Calculated properties

[r²SCAN+rVV10] InGa5As4Sb2 (P3m1), Zn-for-Ga substitution (site 5 of 5), on 1 of 15 sublattice sites: theoretical E_gap (HOMO-LUMO) = 0.000 eV
[r2SCAN] cubic CdTe, Pt-for-Cd substitution, on 1 of 16 sublattice sites: theoretical E_gap (HOMO-LUMO) = 0.000 eV
[HSE06] Cd3Hg3S4Te2 (P3m1), Bi-for-Te substitution (site 1 of 2), on 1 of 6 sublattice sites: theoretical E_gap (HOMO-LUMO) = 0.000 eV
[HSE06] RuAl2 (I4/mmm), Mn-for-Al substitution, on 1 of 32 sublattice sites (remark: doubtful: the moment doesn't fit the electron count, so bands are partly filled on this k-mesh): theoretical E_gap (HOMO-LUMO) = 0.000 eV, total spin moment per cell = 5 μ_B, maximum site-projected spin moment = 4.241 μ_B
[HSE06] Ge2Si3 (I-4m2), neutral Si vacancy (site 2 of 3), 30-atom host supercell: theoretical E_gap (HOMO-LUMO) = 0.000 eV
[TPSSh] InAl5P3Sb3 (P3m1), Zn substituting for In, 1 in 4: theoretical E_gap (HOMO-LUMO) = 0.000 eV
[HSE06] Lu2TiO5 (C2/c), neutral Ti vacancy, 32-atom cell (remark: doubtful: the run may have ended in a false, metastable or unconverged electronic or spin state): theoretical E_gap (HOMO-LUMO) = 0.000 eV
[PBEsol] In4P2AsSb (I-4), Se-for-P substitution (site 1 of 2), on 1 of 10 sublattice sites: theoretical E_gap (HOMO-LUMO) = 0.000 eV
[MS2] LaAg3Sb2 (P-3m1): theoretical E_gap (HOMO-LUMO) = 0.000 eV
[PBEsol] In2Ga6As5Sb3 (P3m1), Se-for-Sb substitution (next to 1 Ga and 3 In), on 1 of 9 sublattice sites: theoretical E_gap (HOMO-LUMO) = 0.000 eV
[PBEsol] Sn5Se4 (P21/c), neutral Sn vacancy (next to 3 Se and 3 Sn), 36-atom host supercell: theoretical E_gap (HOMO-LUMO) = 0.000 eV
[r2SCAN] V2CrGaO6 (R3): theoretical E_gap (HOMO-LUMO) = 0.288 eV